Simulation summary

compound; symmetry; case; theory; remark; result
C44H28LiN4; P-1, no. 2; -; r2SCAN+rVV10; -; volume per atom 10 Å^3/atom
GaLaBa; P4/nmm, no. 129; -; r2SCAN+rVV10; -; "electric field gradient (EFG) V_zz at barium nuclei 1.03 ×10²¹ V/m²; η of the EFG at Ba 0.20; Ba NQCC (absolute value) 5.89 MHz; position of the highest-frequency peak in the barium NQR spectrum 2.96 MHz; electric field gradient (EFG) V_zz at lanthanum nuclei 11.8 ×10²¹ V/m²; η of the EFG at La 0.00"
CaSb2F12; P-1; holes; r2SCAN + spin-orbit coupling; The holes are so heavy that they may hop rather than move in bands, which the calculation assumes; maximum S²σ/τ at 900 K 3.7 ×10¹⁰ W/(m K² s)
CuHfGe; I4/mmm, no. 139; neutral missing germanium atom (V_Ge), under germanium-rich conditions; r2SCAN meta-GGA; ends as Cu on Ge's site, 4.5 Å from a vacancy of Cu; net moment change 0.0 Bohr magnetons
Ir5Nb4Hf; P4/mmm, no. 123; -; r2SCAN meta-GGA; -; "electric field gradient (EFG) V_zz at hafnium nuclei -10.3 ×10²¹ V/m²; Hf NQCC (absolute value) 840 MHz; position of the highest-frequency peak in the hafnium NQR spectrum 180 MHz"
Zr6Pt2C; P21/c; -; r2SCAN meta-GGA; -; "electric field gradient (EFG) V_zz at platinum nuclei 27.6 ×10²¹ V/m²; η of the EFG at Pt 0.33"
AuRbCsAs; P21/m, no. 11; 197Au Mössbauer spectrum; r2SCAN+rVV10; -; "QS(Au) -5.68 mm/s; electric field gradient (EFG) V_zz at gold nuclei -53.5 ×10²¹ V/m²; η of the EFG at Au 0.01"
Mo2TiSe4S2; P3m1, no. 156; valence-band holes; r2SCAN + spin-orbit coupling; The undoped crystal's own electrons and holes change the coefficient by 10 μV/K or more up to 10²⁰ per cm³ at 300 K, up to 10²⁰ at 600 K and up to 10²¹ at 900 K, and the second set's often at heavier doping and lower temperature too. Those values, of which some even have their sign reversed, hang on the overlap, and on giving electrons and holes the same relaxation time. r2SCAN can close a real gap. HSE06 gives these bands a gap of 0.05 eV; "maximum S²σ/τ at room temperature 6.1 ×10¹⁰ W/(m K² s); maximum S²σ/τ at 600 K 16 ×10¹⁰ W/(m K² s); maximum S²σ/τ at 900 K 22 ×10¹⁰ W/(m K² s)"
UDySe4; C2/m, no. 12; -; r2SCAN+rVV10; 4f levels left out; E_form (SOC) -1.649 eV per atom
Ba3NiO4; R-3; -; r2SCAN+U; -; theoretical band gap 2.3 eV
Tl2PbS2; P-3m1; -; r2SCAN+rVV10; -; "electric field gradient (EFG) V_zz at lead nuclei -0.07 ×10²¹ V/m²; η of the EFG at Pb 0.00"
PdB2O4; I-42d, no. 122; germanium substitutional on boron (Ge_B), 8d site (1.0, 0.25, 0.12), growth conditions most favorable to the defect; r2SCAN with HSE06 band edges; further charges may be stable; "formation energy at the VBM for charge state +1 0.46 eV; formation energy at the VBM for charge state 0 2.41 eV"
film of NbP (001) on FeS2 (100); -; -; r2SCAN+rVV10; -; interface dipole -0.02 eV
alpha-quartz-type ferric orthophosphate; -; for T = 300 K; r2SCAN+U; -; wavenumber below which vibrational modes carry 90% of the heat current 135 cm⁻¹
Pd9VTi2; P4/mmm, no. 123; -; r2SCAN + spin-orbit coupling; -; "MCA constant -0.030 MJ/m³; E_MCA -0.033 meV per magnetic atom"
ScSb3S6; P21/m, no. 11; valence-band holes; r2SCAN + spin-orbit coupling; The undoped crystal's own electrons and holes change the coefficient by 10 μV/K or more up to 10¹⁸ per cm³ at 900 K, and the second set's often at heavier doping and lower temperature too. Those values hang on the gap, and on giving electrons and holes the same relaxation time. r2SCAN usually makes a gap too narrow. HSE06 gives these bands a gap of 1.38 eV; thermopower S with 1e+21 carriers/cm³ at room temperature 8 μV/K
IrNa4O5; P-1, no. 2; -; r2SCAN meta-GGA; -; "electric field gradient (EFG) V_zz at iridium nuclei -19.0 ×10²¹ V/m²; η of the EFG at Ir 0.36; Ir NQCC (absolute value) 375 MHz; position of the highest-frequency peak in the iridium NQR spectrum 191 MHz"
Y2PtZn; P21/m; -; r2SCAN meta-GGA; -; "electric field gradient (EFG) V_zz at platinum nuclei 23.4 ×10²¹ V/m²; η of the EFG at Pt 0.31"
P4/nmm LaOCl(001) on P-62m CaAgP(10-10); -; -; r2SCAN+rVV10 with HSE06 band edges; -; "VBO (LaOCl − CaAgP) -4.52 eV; CBO (LaOCl − CaAgP) 0.94 eV"
monazite-type lanthanum orthovanadate; -; vanadium on the lanthanum site; DD-RSH-CAM; -; (1-/2-) defect level below the bottom of the conduction band 1.50 eV
AuPS2; Cm, no. 8; -; r2SCAN+rVV10; -; "electric field gradient (EFG) V_zz at gold nuclei 32.0 ×10²¹ V/m²; η of the EFG at Au 0.13; Au NQCC (absolute value) 424 MHz; position of the highest-frequency peak in the gold NQR spectrum 213 MHz"
FeSe2 (101)/InGaO3 (11-20) heterointerface; -; -; r2SCAN+rVV10 with HSE06 band edges; -; "VBO (FeSe2 − InGaO3) 1.54 eV; CBO (FeSe2 − InGaO3) -0.19 eV"
α-CaAlF5; C2/c; Si on Al's site, in the growth that favours it most; r2SCAN with HSE06 band edges; -; "formation energy at the VBM for charge state +1 -5.21 eV; formation energy at the VBM for charge state 0 3.24 eV; formation energy at the VBM for charge state -1 10.64 eV"
BaBiS2F; P4/nmm; -; r2SCAN+rVV10 shifted to the HSE06 gap; -; 589 nm absorption coefficient due to k-conserving transitions 24 per μm
Sr2GaNbO6; I4/m; Ga on Sr's site, in the growth that favours it most; r2SCAN with HSE06 band edges; -; formation energy at the VBM for charge state +1 -0.61 eV
SnSe1−xTex (x = 0.625); Pnma, no. 62; randomly substituted solid solution; HSE06 hybrid DFT; -; theoretical bowing parameter b of the energy gap 0.05 eV
Ni2Se3; R-3c, no. 167; -; r2SCAN + spin-orbit coupling; -; "nickel orbital moment m_orb for S ∥ a 0.027 Bohr magnetons; selenium orbital moment m_orb for S ∥ a -0.002 Bohr magnetons; Ni orbital magnetic moment (spin quantization axis along [0.50 1 0.16]) 0.023 Bohr magnetons; Se orbital magnetic moment (spin quantization axis along [0.50 1 0.16]) 0.001 Bohr magnetons"
Ru6Ca4O19; I23, no. 197; -; r2SCAN meta-GGA; -; "Ca RMS displacement per axis at 298 K 0.108 Å; Ru RMS displacement per axis at 298 K 0.069 Å; O RMS displacement per axis at 298 K 0.091 Å"
Cu2RbBr3; Cmcm, no. 63; valence-band holes; HSE06 + spin-orbit coupling; The holes are so heavy that they may hop rather than move in bands, which the calculation assumes; "thermopower S with 1e+18 carriers/cm³ at room temperature 712 μV/K; thermopower S with 1e+19 carriers/cm³ at room temperature 514 μV/K; thermopower S with 1e+20 carriers/cm³ at room temperature 323 μV/K; thermopower S with 1e+21 carriers/cm³ at room temperature 164 μV/K"
Zn2TeS; Cm, no. 8; -; r2SCAN meta-GGA; -; "Zn RMS displacement per axis at 0 K 0.049 Å; Te RMS displacement per axis at 0 K 0.038 Å; S RMS displacement per axis at 0 K 0.051 Å"
3R-molybdenum sulfoselenide; R3m, no. 160; sulfur on the molybdenum site (S_Mo); HSE06 hybrid DFT; -; "(0/1-) defect level above the top of the valence band 0.60 eV; (0/1-) defect level below the bottom of the conduction band 0.77 eV; (1-/2-) defect level above the top of the valence band 1.19 eV; (1-/2-) defect level below the bottom of the conduction band 0.17 eV"
vanadium(IV) telluride (VTe2); P63/mmc, no. 194; -; r2SCAN+rVV10; -; magnetization M 0.0 μ_B/atom